Computed values

| Compound | Symmetry | Case | Theory | Remark | Result |
|---|---|---|---|---|---|
| MgScYO4 | No. 39 | under 3 GPa pressure | PBE | doubtful | hole mass (harmonic mean over directions) 1.275 m_e |
| HgZnGaSb2 | No. 10 | keeping the HgZnGaBi2 lattice | PBE | - | density of states within about 0.2 eV of the Fermi level 0.470 states/eV per atom |